Computed values

The (100) surface of In4GaP5 (I-4m2) (4.1 Å film) was studied in HSE06, where its calculated Eg equals 2.22 eV. In experiments on bulk Ga0.2In0.8P (alloy, F-43m), the band gap is 1.54 eV (single crystal, 300 K, direct, absorption). The (10-10) surface of Al3PdRh2Zr3 (P-62m, No. 189) (thickness t = 12.3 Å) was studied in TASK, where its near-Fermi-level density of states (DOS, window half-width ≈ 0.2 eV) equals 0.578 states/eV per atom. antiperovskite AlTi3C was studied in PBEsol, where its near-Fermi-level density of states (DOS, window half-width ≈ 0.4 eV) equals 0.655 states/eV per atom. The (110) surface of WTi (Cmme, No. 67) (thickness t = 7.7 Å) was studied in PET-OMAD-S (machine-learned potential), where its γ_surf equals 2.76 J m-2. Within MACE-MPA-0 (machine-learned potential), CoTi6S2 (P-62m, No. 189) is found to have a frequency of the lowest Γ-point optical mode (negative values denote imaginary frequencies) of 102.5 cm-1. Within PBEsol, Rb4ICl7 (Amm2, No. 38) (remark: doubtful) is found to have a CBM effective mass of 1.27 mₑ. Within r²SCAN+SOC, Al6GaAg2 (C2/m, No. 12) is found to have a V/N of 16.5 Å3/atom. Pb substituting for Al in NiCuZnAl (P4mm) (1 in 8) was studied in HSE06 (remark: doubtful: it includes the strain energy of another functional's geometry), where its substitution energy equals 2.46 eV. PdNi4 (C2/m) was studied in SevenNet-l3i5 (machine-learned potential), where its bulk elastic modulus equals 191 GPa. Rh substituting for Co in Ir7Co (Fm-3m) (1 in 4) was studied in mTASK (remark: doubtful), where its total magnetic moment per cell equals 10.8 Bohr magnetons. Within GW (G₀W₀@PBEsol), Na2KCsTe2 (P2_1/m, No. 11) is found to have a calculated Eg of 3.19 eV. Within PBEsol, CaY3Pt8 (P3m1) is found to have a near-Fermi-level density of states (DOS, window half-width ≈ 0.4 eV) of 0.622 states/eV per atom. Within HSEsol, the (001) surface of Ir6Hf5Mg (Immm, No. 71) (thickness t = 19.6 Å) (remark: doubtful: it includes the strain energy of another functional's geometry) is found to have a γ_surf of 2.42 J m-2. AgMnBr3 (C2/m) was studied in SOGGA, where its magnetic moment equals 1.00 μ_B/atom. Within mBEEF, a silver-on-titanium substitution in Al2Ti (Cmmm, No. 65) (Ag doping level: 5.56%) is found to have a near-Fermi-level density of states (DOS, window half-width ≈ 0.4 eV) of 0.443 states/eV per atom. Within HSE06, the (100) surface of Sc2Te (C2/m, No. 12) (thickness t = 15.0 Å) is found to have a calculated Eg of 0.00 eV. Within PBEsol, a phosphorus-on-selenium substitution (4-fold site) in Y2CaSe4 (Imma, No. 74) (site fraction 1/32) is found to have a substitution energy of 2.68 eV. A nanosheet of SnPdSe4 (C2/m, No. 12) (thickness of 2 layers) was studied in rVV10, where its ionization energy equals 5.68 eV. An indium-on-aluminum substitution in AlPu3 (P4mm, No. 99) (site fraction 1/8) was studied in r2SCAN, where its near-Fermi-level density of states (DOS, window half-width ≈ 0.4 eV) equals 1.524 states/eV per atom, its spin polarization P close to the Fermi level equals 0.60 %, its total magnetic moment per cell equals 0.306 Bohr magnetons and its max. atomic spin moment ms equals 4.610 Bohr magnetons. Within HSE06, the (010) surface of Si2CGe (C2/m) (5.3 Å film) is found to have a near-Fermi-level density of states (DOS, window half-width ≈ 0.2 eV) of 0.174 states/eV per atom. Ti2Ag3 (I4/mmm) was studied in r2SCAN, where its V/N equals 17.2 Å3/atom. An arsenic-on-sulfur substitution (next to 2 Cd and 2 Zn) in Zn3CdS2Se2 (Amm2, No. 38) (As doping level: 25%) was studied in DD-r²SCANH (remark: doubtful: the run may have ended in a false, metastable or unconverged electronic or spin state), where its calculated largest energy gap near the Fermi level equals 1.409 eV, its total magnetic moment per cell equals 0.037 Bohr magnetons and its max. atomic spin moment ms equals 0.011 Bohr magnetons. Within MS0, a neutral gallium antisite on the phosphorus site (site 2 of 2) in Ga4P3Sb (I-42m, No. 121) (vs. pure elements, 32 atoms/cell) (remark: doubtful: it includes the strain energy of another functional's geometry) is found to have an E_f of 2.01 eV. Within r²SCAN+rVV10, C substituting for O in pyrite-type PbO2 (Pa-3) (1 in 16) is found to have a substitution energy of 3.84 eV.